Computed values

Pd on Al's site in Al8SbAs7 (F-43m) (an ordered alloy, on the 16e site with 3 As + 1 Sb neighbours at a mean 2.49 Å) was studied in DFT-HSE06, where its nearest-neighbor Pd-As distance (charge state +1) equals 2.43 Å, its off-center distance of the Pd dopant, charge state +1 equals 0.23 Å, its nearest-neighbor Pd-As distance (charge state 0) equals 2.44 Å, its off-center distance of the Pd dopant, charge state 0 equals 0.22 Å, its nearest-neighbor Pd-As distance (charge state -1) equals 2.43 Å and its off-center distance of the Pd dopant, charge state -1 equals 0.24 Å.
the reaction SiH3Cl* → SiH2Cl* + H* on Si-terminated tetragonal MoSi2(112) precovered with 2.4 (CH3)3CN per nm² (1.65 nm² cell) was studied in RPBE//rev-vdW-DF2 (remark: the clean surface's cell may differ in width; it binds differently on the clean surface), where its change in transition-state energy from the clean surface, with both energies relative to the gas equals 0.80 eV.